Calculated properties

Within harmonic transition-state theory on r2SCAN+rVV10//rev-vdW-DF2, the reaction C2H2* → CHC* + H* on N-terminated ε-TaN(10-11) (remark: the same calculation in rev-vdW-DF2 missed its lab check on barriers) is found to have a log10 k_fwd (s⁻¹) at 200 °C of 0.0, a log10 k_fwd (s⁻¹) at 300 °C of 2.4, a log10 k_fwd (s⁻¹) at 400 °C of 4.0, a log10 of the reverse reaction rate per site in s⁻¹ at unit coverages and 300 °C of 2.0 and a log10 of the reaction probability per gas-surface collision at 300 °C of 0.0.

the reaction NH* + O* → OH* + N* on Mo/N-terminated β-Mo2N(001) was studied in harmonic transition-state theory on RPBE//rev-vdW-DF2 (remark: the barrier may be too low, as DFT didn't follow the whole path; a much lower path may exist), where its log10 k_fwd (s⁻¹ per site, unit coverages) at 200 °C equals 0.0, its log10 k_fwd (s⁻¹ per site, unit coverages) at 300 °C equals 2.2, its log10 k_fwd (s⁻¹ per site, unit coverages) at 400 °C equals 3.7 and its log10 of the reverse reaction rate per site in s⁻¹ at unit coverages and 300 °C equals 4.0.